Calculated properties

Al2PN (P-4m2) by LAK -> energy relative to the composition-weighted average of AlN and AlP in their F-43m forms 329.3 meV per atom
Al4PN3 (P-43m) by PBE (remark: doubtful: it includes the strain energy of another functional's geometry) -> energy relative to the composition-weighted average of AlN and AlP in their F-43m forms 270.8 meV per atom